DFT results

Formula  Symmetry  Functional  Remark  Directionally averaged hole effective mass (harmonic mean) [m₀]
Li4SnSiS6  Cm  PBEsol  doubtful  1.462
InSb3STe2Se3  Cm  r2SCAN-L  -  0.503